DFT results

Zn3CdS2Se2 (R-3m)
functional: MACE-MPA-0 (machine-learned potential)
bulk elastic modulus: 72 GPa

Sn3Cd3STe5 (Cm)
functional: PET-OMAD-S (machine-learned potential)
bulk elastic modulus: 44 GPa

Sr3Fe2O4Br2 (I4/mmm)
functional: PET-OMat-S (machine-learned potential)
bulk elastic modulus: 38 GPa

pyrite-type PtP2 (Pa-3)
functional: PBEsol
bulk elastic modulus: 197 GPa